{"compound": "Al₄CuTi₂", "space_group": "R-3m, #166", "method": "mBEEF", "electronic DOS in a window of about ±0.2 eV centered on the Fermi energy [states/eV per atom]": 0.627}
{"compound": "W₂Zr₂N₃", "space_group": "C2/m, #12", "system": "+1.6% uniaxial strain along [100]", "method": "HISS", "electronic DOS in a window of about ±0.2 eV centered on the Fermi energy [states/eV per atom]": 0.174, "strain energy per atom [meV atom⁻¹]": 3.462, "uniaxial stress (tension positive) [GPa]": 5.742}
{"compound": "Au2Pt7", "space_group": "P-31m", "method": "DFT-HSE06", "electronic DOS in a window of about ±0.2 eV centered on the Fermi energy [states/eV per atom]": 0.906}
{"compound": "Ga₅FeLa", "space_group": "P4/mmm, #123", "system": "on the lattice of UFeGa5", "method": "HSE03", "electronic DOS in a window of about ±0.2 eV centered on the Fermi energy [states/eV per atom]": 0.346}